Calculated properties

PBEsol gives ordered Ga₀.₅Al₀.₅P₀.₇₅As₀.₂₅ (Amm2, #38) (applied [001]–[010] shear of +3.6%) (remark: doubtful: the result may have an error that comes from the set-up or the analysis) a m_e* of 0.30 m0.
PBE gives Nb₂ZrN₃ (I4/mmm, #139) a N(E) within ~0.2 eV of E_F of 0.413 states/eV per atom.
Experimentally, HfC (Fm-3m) has a formation enthalpy of -209.6 kJ/mol. PBE gives zinc-blende HfC (F4̄3m, #216) a ΔH_f of -0.37 eV/atom.
LDA predicts that Zn3SiO5 (P4/nmm) (-0.5% biaxial strain in the (001) plane) (remark: doubtful) has a hole eff. mass (directional harmonic avg.) of 1.407 m0.
r2SCAN gives Ru₇Ni₃ (Amm2, #38) a N(E) within ~0.2 eV of E_F of 1.050 states/eV per atom.
PET-OMat-S (machine-learned potential) gives ThPt₅ (P6/mmm, #191) a cell volume per atom of 18.7 A^3/atom.
SevenNet-l3i5 (machine-learned potential) gives AuSn₂Sb₂ (C222, #21) a cell volume per atom of 26.6 A^3/atom.
GFN1-xTB (tight binding) gives ordered W₀.₂₅Mo₀.₇₅Se₂ (Imm2, #44) a m_e* of 0.95 m0.
MACE-MPA-0 (machine-learned potential) gives ZnIn₅ (R32, #155) (under biaxial strain of -0.5% in the (0001) plane) a cell volume per atom of 25.4 A^3/atom.
PBE predicts that ScMg3 (Pm-3m) (remark: doubtful) has a cell volume per atom of 22.9 A^3/atom.
HSE06@PBE predicts that HfSiO₄ (I4̄m2, #119) has a calculated minimum direct energy gap of 5.839 eV.
PBEsol gives GaAl₂As₃ (I4̄m2, #119) (using the GaAl₂P₃ cell parameters) a Voigt–Reuss–Hill shear modulus of 40.03 GPa, a Hill-averaged Young's modulus of 107.6 GPa, a C11 of 179.0 GPa, a C12 of 68.03 GPa and a C13 of 97.65 GPa.
GW (G₀W₀@PBE) predicts that Si₃GeSn₂ (I4̄m2, #119) (external pressure of 1 GPa) has a calculated minimum direct energy gap of 0.775 eV.
PBE gives AlBN₂ (P4̄m2, #115) ((100) in-plane biaxial strain of +2%, no out-of-plane cell relaxation) a mean nearest-neighbour (NN) spacing of 1.721 Å, a minimum first-shell coordination distance d_min of N of 1.663 Å and a longest N–X distance (X = first-shell neighbor) of 1.882 Å.
PET-MAD-S 1.6 (machine-learned potential) gives ordered Hf₁.₅Ti₀.₅AlC (P3̄m1, #164) (P3̄m1 chemical order, 17% hetero-pairs) a cell volume per atom of 15.8 A^3/atom.
PET-MAD-S 1.6 (machine-learned potential) predicts that Ti₄VC₂N₃ (R3m, #160) has a C44 of 184.0 GPa, a Voigt-Reuss-Hill Poisson ratio ν_VRH of 0.242, a longitudinal wave velocity of the polycrystalline aggregate of 9.355 km s⁻¹, a speed of sound (shear waves, polycrystal) of 5.461 km s⁻¹ and a Θ_D (elastic) of 848.5 K.